We ran PBEsol ΔSCF on r²SCAN+rVV10 geometries on a surface Hf atom (bonded to 6 O, and to F of the adsorbate; 3.7 Å below the adsorbate-free surface's top heavy atom) beside intact adsorbed MoF6 on a-HfO<sub>2</sub> (6.7 F/nm²) (θ = 0.84 nm⁻²) (remark: its lab check passed, but had no case like this; one small patch, and a learned potential made the glass; the surface is metastable, as it has a lower form; a bond of the surface opens; less sure for a transition metal in a compound) and found that its ΔBE(Hf 4f7/2) vs. the substrate peak is 0.27 eV.
We ran PBEsol on rescaled r²SCAN geometries on Cl trapped at a vacancy of N in MoN (Pnma) (Cl next to 6 Mo and 7 N, including the vacancy's formation, Cl taken from HCl with release of H2, removed N referred to the pure element) (remark: not checked against measurements; the defect's cell may have distorted, which slightly raises its energy) and found that its E<sub>sol</sub> (no ZPE) is 5.08 eV and its zero-point-corrected dissolution energy (zero-point term from r²SCAN) is 5.10 eV.
When Si<sub>2</sub>Cl<sub>6</sub>* dissociation to SiCl<sub>2</sub>SiCl<sub>3</sub>* and Cl* on the Co/Si-terminated CoSi(100) surface with 13.7 preadsorbed Si atoms per nm² (surface cell area 1.17 nm²) is calculated with RPBE//rev-vdW-DF2 (remark: it binds differently on the clean surface), the transition-state energy relative to that on the clean surface, both referenced to the gas phase is 1.09 eV.
We ran HISS on a pristine Hf-O bond near the interface of amorphous HfO<sub>2</sub> on one-layer WSe<sub>2</sub> (2.4 Å into the amorphous HfO2 from interface 1, total charge 0, reaction: Hf-O + HF → Hf-F + H-O) (remark: one path at one site in one model; not checked against measurements) and found that its E<sub>a</sub> (forward) is 1.09 eV, its E<sub>a</sub>,rev is 1.39 eV and its ΔE<sub>rxn</sub> is -0.30 eV.
When a Zn atom (bonded to 4 O; 3.70 Å from the defect) at an O vacancy with one H 2.7 Å away (charge -1; as H on metal; the missing O was bonded to 1 In and 3 Zn; the metals nearest to the vacant site are Zn at 1.6 Å, Zn at 1.8 Å, In at 2.0 Å, Zn at 2.2 Å and Zn at 3.1 Å) in amorphous mixed oxide of indium, gallium and zinc in the atomic proportions 5:1:6 is calculated with r2SCAN meta-GGA (remark: such values missed their lab check; a learned potential made the glass; it may ionize in a larger cell; metals trap two of the electrons, and in HSE06 such forms are almost never as stable as charge +1; the sign means little, as η is near 1), the C_Q(⁶⁷Zn) is -18.4 MHz and the asymmetry parameter of the nuclear quadrupole interaction is 0.92.
We ran PBEsol on HSE06 geometries on the Be–Cl complex (Be<sub>Si</sub>–Cl<sub>C</sub>) in 4H-SiC (4H polytype, charge 0, spin 1/2, on the hexagonal site of C and the quasi-cubic site of Si, about C1 symmetry, nucleus: C with 4 Si at 1.83 to 1.90 Å, 1.83 Å from the atom with the most spin, the higher in isotropic coupling's size of 2 such) and found that its isotropic HFCC for ¹³C is 23.6 MHz, its dipolar ¹³C hyperfine coupling constant T (A∥ = a<sub>iso</sub> + 2T) is 1.84 MHz and its local spin population from Voronoi analysis is 0.031 electrons.
We ran r²SCAN+rVV10 on a C atom (in a molecule with no bond to the surface; bonded to 2 H and 2 C) of intact adsorbed Si(nPr)(OMe)3 on β-Si<sub>3</sub>N<sub>4</sub> (0001) facet functionalized with NH<sub>2</sub> at 6.0/nm² and NH at 6.0/nm² (θ = 0.67 nm⁻²) and found that its interatomic distance between bonded C and H atoms is 1.10 Å, its minimum C–C bond length is 1.52 Å, its maximum C–C bond length is 1.53 Å and its vertical offset Δz from the highest non-H atom of the pre-adsorption surface is 3.2 Å.
We ran PBE0-D3(BJ) on r²SCAN+rVV10 geometries on the reaction Ge-Se + CH3OH → Ge-OCH3 + H-Se of one molecule with one Ge-Se bond in amorphous GeSe (at one 2.4 Å bond picked as typical, with the attacked Ge bonded to 2 Se and 2 Ge, and the leaving Se to 2 Ge at an angle of 96° to the bond) (remark: the same calculation in r2SCAN+rVV10 missed its lab check on reaction energies; a learned potential made the glass; the search may have missed a lower form) and found that its ΔE<sub>r</sub> with respect to the isolated gas molecule and the empty glass host (exothermic if < 0) is 1.35 eV.